First-principles data

A surface Ta atom (bonded to 10 Ta, and to F and 3 C of the adsorbate; 0.1 Å above the adsorbate-free surface's top heavy atom) beside reacted hexafluorobutadiene (split into 4 × F (on Ta) and C4F2 (on Ta)) on bare Ta(110) (coverage 0.81 per nm²) was studied in PBEsol ΔSCF on r2SCAN+rVV10 geometries (remark: its lab check passed, but had no case like this; other products may be lower), where its Ta 4f7/2 binding energy (referenced to the Fermi level, calibrated to one measured line) equals 22.49 eV and its Ta 4f7/2 core-level shift with respect to the substrate line equals 0.92 eV.